transition-state theory on r²SCAN on r²SCAN+rVV10 geometries predicts that one HF molecule in a-SiO$_2$ with a low mass density (remark: not checked against measurements; the glass is a bond-switching model; uncertain by an order of magnitude or more; a real film may be far more permeable; in some cells one of the path's saddles is unconfirmed, so the barrier may be too low, or a lower path may be missing) has a log10 of the permeability in mol/(m s Pa) (dilute gas, 200 °C, median over 5 cells) of -13.1, a log10 of the permeability in mol/(m s Pa) (dilute gas, 400 °C, median over 5 cells) of -13.4 and a log10 of the permeability in mol/(m s Pa) (dilute gas, 900 °C, median over 5 cells) of -13.4.